Computed values

Calculations on monoclinic vanadium molybdenum germanide VMoGe4 (space group P21/m, monoclinic) (-2% [100] uniaxial strain) with SevenNet-0 (machine-learned potential) yield a strain energy of 1.507 meV per atom and a uniaxial stress (+ tensile, − compressive) of -1.500 GPa.
Calculations on hexagonal Mg2Ni (space group P6222, hexagonal) (ε_biax = +0.5% in the (11-20) plane) with EAM (force field) (remark: doubtful: it relaxed to a cell whose proportions differ from the given one's by over 8%) yield a strain energy of 0.230 meV per atom and a mean in-plane stress σ∥ (positive = tensile) of 0.370 GPa.
Calculations on Pb5SnSe6 (space group P2/m) (+1.6% biaxial strain in the (010) plane) with DFT-PBE yield a strain energy of 4.174 meV per atom and a mean in-plane stress σ∥ (positive = tensile) of 1.367 GPa.
Calculations on Hg6S2Se3Te (space group P3m1) (+2% biaxial strain in the (0001) plane, other dimensions held) with PET-OMAD-S+D3(BJ) (machine-learned potential) yield a strain energy of 8.028 meV per atom and a mean in-plane stress σ∥ (positive = tensile) of 2.203 GPa.
With PET-MAD-S 1.6 (machine-learned potential), we obtain for monoclinic ordered Ba0.5Sr0.5Ga4 (space group C2/m, monoclinic) (-2% [100] uniaxial strain) a strain energy of 2.365 meV per atom and a uniaxial stress (+ tensile, − compressive) of -1.784 GPa.
Calculations on tetragonal ordered CdS0.5Se0.5 (space group P-4m2, tetragonal) (-1% [100] uniaxial strain) with Stillinger-Weber (force field) yield a strain energy of 0.766 meV per atom and a uniaxial stress (+ tensile, − compressive) of -0.938 GPa.
With DFT-PBE, we obtain for CdZnTe2 (space group P3m1) (-2.4% biaxial strain in the (0001) plane) a strain energy of 9.293 meV per atom and a mean in-plane stress σ∥ (positive = tensile) of -1.938 GPa.
Calculations on monoclinic magnesium cadmium zinc oxide MgCd2ZnO4 (space group Pm, monoclinic) (+1.6% biaxial strain in (100), no Poisson relaxation) with MACE-MPA-0 (machine-learned potential) yield a strain energy of 5.299 meV per atom and a mean in-plane stress σ∥ (positive = tensile) of 3.575 GPa.
Calculations on rhombohedral ordered Ta0.75Nb0.25Co2 (space group R3m, rhombohedral) (ε_biax = -1.5% in the (0001) plane) with DFT-PBE (remark: doubtful) yield a strain energy of 8.896 meV per atom.
With SevenNet-l3i5 (machine-learned potential), we obtain for tetragonal ordered Ge0.5Si2.5N4 (space group I-4, tetragonal) (ε_biax = +0.8% in the (001) plane) a strain energy of 1.420 meV per atom and a mean in-plane stress σ∥ (positive = tensile) of 2.792 GPa.
With DFT-r2SCAN, we obtain for trigonal CdZnSSe (space group P3m1, trigonal) (+3% biaxial strain in (11-20), no Poisson relaxation) (remark: doubtful) a strain energy of 17.60 meV per atom.
With MACE-MPA-0 (machine-learned potential), we obtain for trigonal Mn-Co-Ni compound MnCoNi (space group P3m1, trigonal) (ε_biax = +1.5% in the (0001) plane) a strain energy of 4.505 meV per atom and a mean in-plane stress σ∥ (positive = tensile) of 4.087 GPa.
Calculations on trigonal calcium lead fluoride Ca2PbF6 (space group P-3m1, trigonal) (ε_biax = +1% in the (11-20) plane) with DFT-PBE yield a strain energy of 0.962 meV per atom and a mean in-plane stress σ∥ (positive = tensile) of 1.020 GPa.
With MACE-MPA-0 (machine-learned potential), we obtain for TiTaCo8Cu2 (space group R3m) (-3% uniaxial strain along [0001], other dimensions held) a strain energy of 12.23 meV per atom and a uniaxial stress (+ tensile, − compressive) of -11.27 GPa.
Calculations on TlGaSeTe (space group P3m1) (-3.6% biaxial strain in the (0001) plane) with PBE+D3(BJ) yield a strain energy of 15.33 meV per atom and a mean in-plane stress σ∥ (positive = tensile) of -2.541 GPa.
Calculations on hexagonal titanium vanadium silicide Ti3V2Si3 (space group P63/mcm, hexagonal) (ε_biax = +3% in the (10-10) plane) with CHGNet 0.3.0 (machine-learned potential) yield a strain energy of 15.58 meV per atom and a mean in-plane stress σ∥ (positive = tensile) of 5.800 GPa.
Calculations on costibite CoSbS (space group Pmn21, orthorhombic) (ε_biax = -1% in the (100) plane) with DFT-PBEsol yield a strain energy of 2.820 meV per atom and a mean in-plane stress σ∥ (positive = tensile) of -2.730 GPa.
Calculations on monoclinic niobium tungsten molybdenum sulfide NbWMo2S8 (space group Cm, monoclinic) (+2.4% [010] uniaxial strain) with GFN1-xTB (tight binding) yield a strain energy of 4.144 meV per atom and a uniaxial stress (+ tensile, − compressive) of 3.194 GPa.
Calculations on La2Cl3Br3 (space group Pm) (+3.6% shear strain between [010] and [001]) with DFT-PBE yield a strain energy of 2.565 meV per atom and a shear stress component of 0.758 GPa.
Calculations on cuprite Cu2O (+3% [110] uniaxial strain) with MACE-MPA-0 (machine-learned potential) yield a strain energy of 0.803 meV per atom and a uniaxial stress (+ tensile, − compressive) of 0.636 GPa.
Calculations on tetragonal ordered Ga0.5Al0.5P (space group P-4m2, tetragonal) (ε_biax = -1% in the (001) plane) with DFT-PBE yield a strain energy of 1.815 meV per atom and a mean in-plane stress σ∥ (positive = tensile) of -1.351 GPa.
Calculations on trigonal ordered Sn0.25Si0.75 (space group P3m1, trigonal) (-0.8% [11-20] uniaxial strain) with PET-OMAD-S (machine-learned potential) yield a strain energy of 0.476 meV per atom and a uniaxial stress (+ tensile, − compressive) of -0.819 GPa.
Calculations on rhombohedral gallium phosphide GaP (space group R-3m, rhombohedral) (ε_biax = +1% in the (11-20) plane) with AM05 yield a strain energy of 2.280 meV per atom and a mean in-plane stress σ∥ (positive = tensile) of 1.728 GPa.
With MACE-MPA-0 (machine-learned potential), we obtain for tetragonal lead zirconium titanium oxide Pb2ZrTiO6 (space group I4/m, tetragonal) (ε_biax = +1.5% in the (001) plane) a strain energy of 4.702 meV per atom and a mean in-plane stress σ∥ (positive = tensile) of 3.647 GPa.
Calculations on monoclinic ordered GaP0.375As0.625 (space group P2, monoclinic) (-2.25% [100] uniaxial strain, lateral dimensions fixed) with GFN1-xTB (tight binding) yield a strain energy of 4.098 meV per atom and a uniaxial stress (+ tensile, − compressive) of -2.545 GPa.
With GFN1-xTB (tight binding), we obtain for monoclinic titanium niobium nitride Ti5NbN6 (space group C2/m, monoclinic) (ε_biax = +3% in the (001) plane) a strain energy of 19.82 meV per atom and a mean in-plane stress σ∥ (positive = tensile) of 11.30 GPa.
Calculations on γ-TiCu (space group P4/nmm) (+0.5% biaxial strain in the (100) plane) with DFT-PBE (remark: doubtful: it includes the strain energy of another functional's geometry) yield a strain energy of -1.642 meV per atom.
Calculations on orthorhombic magnesium zinc oxide Mg2ZnO3 (space group Immm, orthorhombic) (ε_biax = -1% in the (010) plane) with revPBE yield a strain energy of 2.025 meV per atom and a mean in-plane stress σ∥ (positive = tensile) of -3.271 GPa.
With MEAM (force field), we obtain for mu-Nb6Fe7 (space group R-3m, rhombohedral) (ε_biax = +2% in the (0001) plane) a strain energy of 8.079 meV per atom and a mean in-plane stress σ∥ (positive = tensile) of 4.393 GPa.
Calculations on monoclinic In6P5Sb (space group Cm, monoclinic) (-1% [100] uniaxial strain) with DFT-PBEsol yield a strain energy of 0.468 meV per atom and a uniaxial stress (+ tensile, − compressive) of -0.550 GPa.
With DFT (LDA), we obtain for MgHgSe2 (space group R3m) (-1% biaxial strain in the (10-10) plane) a strain energy of 1.149 meV per atom and a mean in-plane stress σ∥ (positive = tensile) of -0.667 GPa.
Calculations on hexagonal zirconium cobalt germanide ZrCo6Ge6 (space group P6/mmm, hexagonal) (shear strain of +2.25% between the [0001] and [1-100] directions) with PET-OMAD-S (machine-learned potential) yield a strain energy of 1.593 meV per atom and a shear stress component of 1.770 GPa.